orthorhombic NbHf2C3 (#71) by PBE (remark: doubtful: it includes the strain energy of another functional's geometry) → energy of mixing ΔE_mix (reference states: HfC and NbC, both in space group Fm-3m) -14.21 meV per atom